DFT results

clean (010) face of orthorhombic NiSi (Pnma, shortest axis b), C atom (bonded to H and 2 C, and to Ni of the surface) of intact adsorbed hexafluoroacetylacetone (enol), coverage = 0.89/nm2 / RPBE ΔSCF on r²SCAN+rVV10 geometries (remark: not checked against measurements; the thin slab distorts; the surface is metastable, as it has a lower form) / core-level C 1s binding-energy shift (relative to C bonded to H and 2 C in gaseous Hhfac, after adding the adsorbate-free surface's work function) -2.37 eV